First-principles data

DFT (LDA) predicts that AlB$_{2}$N$_{2}$P [Cm] (-1% uniaxial strain along [001]) has a volume per atom of 12 Å³ per atom.

Stillinger-Weber (force field) predicts that ordered Cd$_{0.8}$Hg$_{0.2}$S [P3m1] (-1.6% uniaxial strain along [0001]) has a volume per atom of 25 Å³ per atom.

DFT-PBEsol gives HfCrN2 [P-6m2] a mean magnitude of the group velocity on the Fermi surface of 1.636 10⁵ m/s.

MACE-MPA-0 (machine-learned potential) predicts that CaCdGe [P-62m] has a volume per atom of 23 Å³ per atom.

DFT-PBE predicts that ordered Si$_{0.5}$Ge$_{0.25}$Sn$_{0.25}$ [P3m1] (+2.25% uniaxial strain along [11-20]) has an average Poisson strain of -0.426 %.

DFT-PBE gives InGa$_{2}$P$_{3}$ [P6$_{3}$mc] a hole effective mass m$_{h}$* harmonically averaged over directions of 0.209 m_e, a Voigt–Reuss–Hill shear modulus of 41.58 GPa, a Young's modulus E in the Hill approximation of 103.8 GPa, an elastic modulus C$_{11}$ of 126.6 GPa and an elastic modulus C$_{12}$ of 43.20 GPa.

DFT-PBE gives Hf$_{2}$GeO$_{6}$ [P-3m1] (remark: doubtful: it includes the strain energy of another functional's geometry) a formation energy from the elements of -2.6 eV/atom.

DFT-PBE gives a two-dimensional (2D) nanosheet of ordered VCl$_{1.5}$Br$_{1.5}$ (on the lattice of Ti2Cl3Br3) a lowest zone-center optical phonon frequency (negative if imaginary) of 69.03 1/cm.